Calculations on Ca on Hf's site in HfZrO4 in Cmmm with HSE06 yield a shortest Ca–O separation, defect charge +1 of 2.12 angstrom, a magnitude of the Ca displacement from its lattice site for defect charge +1 of 0.35 angstrom, a shortest Ca–O separation, defect charge -2 of 2.22 angstrom and a magnitude of the Ca displacement from its lattice site for defect charge -2 of 0.00 angstrom.
Calculations on a calcium substitutional on magnesium in MgZnO2 (magnesium zinc oxide) in Pmc21 (ordered alloy) with DD-RSH-CAM (remark: this charge state isn't settled) yield a shortest Ca–O separation, defect charge +2 of 2.12 angstrom and a magnitude of the Ca displacement from its lattice site for defect charge +2 of 0.64 angstrom.